hexagonal KZn4SnAs2 (No. 187) | DFT (r2SCAN) | crystallographic density D_x 5.18 g/cm^3 | atomization energy per atom 2.24 eV per atom | density of states at the Fermi level 0.18 per eV per atom
Ni3GaAl3Si2 (I-4m2), wavelength: 633, thickness: 10 | PBE, for the best-conducting or the mean polarisation | energy of the lowest-lying plasmon mode for the most conducting or the mean polarization 1.91 eV
BaCaO2 (P4/mmm) | DFT (r2SCAN) | average volume per atom 18.0 Å^3/atom
BaPdAl (P213) | DFT (PBEsol) | average volume per atom 26.7 Å^3/atom
WGe2 (I4/mmm) | DFT (r2SCAN) | net spin moment 0.00 μ_B/atom
Nb2CN (R-3m) | time-dependent LDA | energy loss at the strongest EEL peak by time-dependent density functional theory 24.6 eV
rhombohedral PbPo(BO3)2 (No. 148) | hybrid DFT (HSE06) | calculated bandgap 3.79 eV
YGaGeO5 (Pbam) | DFT (r2SCAN) | crystallographic density D_x 5.90 g/cm^3 | atomization energy per atom 5.76 eV per atom
cubic RaCaH3 (No. 221) | DFT (r2SCAN) | formation energy per atom -0.47 eV per atom
trigonal PrMg2P2 (No. 164) | DFT (r2SCAN) (remark: 4f moments left out) | net spin moment 0.00 μ_B/atom
hexagonal KLiBeF4 (No. 173) | r²SCAN+rVV10 | crystallographic density D_x 2.37 g/cm^3 | decomposition energy ΔE_d (compound minus competing phases) 4 meV per atom | atomization energy per atom 4.78 eV per atom
rhombohedral BaCaTi2O6 (No. 146) | DFT (r2SCAN) | highest Γ-point phonon frequency without LO–TO splitting 806 cm-1 | position of the strongest Raman peak between 120 and 400 cm⁻¹ 290 cm-1 | scattering efficiency S of the strongest band at Raman shifts from 120 to 400 cm⁻¹ 2342.3 10⁻⁹ per cm and steradian | Raman efficiency summed over all non-longitudinal modes between 120 and 400 cm⁻¹ 4520.3 10⁻⁹ per cm and steradian | area of the dominant Raman band in the 120–400 cm⁻¹ window normalised to the whole-spectrum area 39 %
SrCa3Pt (Pm-3m) | DFT (r2SCAN) | smallest principal value of ħω_p 3.24 eV | flat-surface solar absorptance 37 % | −ε_1/ε_2 at 633 nm 0.97 | R at 633 nm 65 % | visible light transmission (VLT) at 10 nm film thickness 54 % | 633 nm reflectivity contrast between light polarizations 0 points
BaZn2 (Imma) | DFT (r2SCAN) | average volume per atom 25.8 Å^3/atom
trigonal Hg5Cd3Se4 (No. 156) | r²SCAN+rVV10 | net spin moment 0.00 μ_B/atom
orthorhombic RbCu2VS4 (No. 40) | r²SCAN+rVV10 | main component V_zz of the copper EFG tensor -1.89 10²¹ V/m² | Cu quadrupolar asymmetry parameter η_Q 0.19 | ⁶³Cu nuclear quadrupole resonance frequency 5.07 MHz | quadrupolar coupling constant C_Q of copper-63 10.08 MHz
tetragonal YCuAs2 (No. 129) | r²SCAN+rVV10 | net spin moment 0.00 μ_B/atom
orthorhombic Li2MgCl4 (No. 36) | DFT (PBEsol) | average volume per atom 23.5 Å^3/atom
orthorhombic SrCaTi2O6 (No. 31) | r²SCAN+rVV10 | average volume per atom 11.5 Å^3/atom
Na5Al3F14 (P4/mnc) | DFT (r2SCAN) | crystallographic density D_x 3.06 g/cm^3 | decomposition energy ΔE_d (compound minus competing phases) -4 meV per atom | atomization energy per atom 4.81 eV per atom [experimental value: density 2.9 g/cm³ (chiolite)]
monoclinic K3Sc2V3O12 (No. 15) | hybrid DFT (HSE06) | calculated minimum direct band gap 5.03 eV
cubic MgPd2Cu (No. 225) | DFT (r2SCAN) | electron-phonon resistivity at 300 K 3.3 micro-ohm cm
perovskite TlCrO3 | DFT (r2SCAN) | formation energy per atom -1.60 eV per atom
tetragonal YAsTe (No. 129) | r²SCAN+rVV10 | formation energy per atom -1.34 eV per atom